| Formula | System | Method | Remark | Result |
|---|---|---|---|---|
| antipolar orthorhombic (Pbca) HfO2 with Pb on 6.25% of the cation sites and compensating vacancies on 3.12% of the O sites | stress-free, one quasi-random Hf30Pb2O62 cell | r²SCAN+rVV10 | - | effective number of nearest neighbors of Pb 5.5; mean bond distance of Pb to its bonded neighbours 2.423 Å; effective number of nearest neighbors of Hf 6.7; mean bond distance of Hf to its bonded neighbours 2.128 Å; effective number of nearest neighbors of O 3.3; mean bond distance of O to its bonded neighbours 2.130 Å |
| amorphous In-Ga-Zn oxide (In:Ga:Zn = 1:4:1) | 15 O atoms (those within 4 Å of the defect) at an O vacancy holding one H (charge -1; as H on metal; the missing O was bonded to 1 In and 2 Ga; nearest metals Ga at 1.4 Å, In at 1.9 Å, Ga at 2.1 Å, In at 3.4 Å and Ga at 3.5 Å) | r²SCAN | not checked against measurements; a learned potential made the glass; metals trap two of the electrons, and in HSE06 such forms are almost never as stable as charge +1; without the cell's charged background, about 0.2 eV higher per unit of positive charge | mean O 1s ΔBE (initial state, same atoms, defective minus defect-free) -0.22 eV |
| substitutional Cu on the Pt site in freestanding 1T-PtSe2 monolayer | - | r²SCAN+rVV10 | not checked against measurements | formation energy when neutral (from fcc Cu and fcc Pt) 1.89 eV |
| SiI2OCH(CH2N(CH3)2)(CH3)* → SiIOCH(CH2N(CH3)2)(CH3)* + I* on the Ni-terminated δ-Ni2Si(100) surface (b < a < c) | - | RPBE//rev-vdW-DF2 | not checked against measurements | energy change of the surface reaction, each species adsorbed on its own -0.55 eV |